DFT results

Task: estimate the r2SCAN+SOC result for Fe2NiAs (space group I4/mmm).
Answer: net magnetic moment 1.49 μB per atom

Task: estimate the EAM (force field) result for Ni$_7$Cu$_2$ (space group P$\bar{3}$1m).
Answer: volume 11.2 Å³ per atom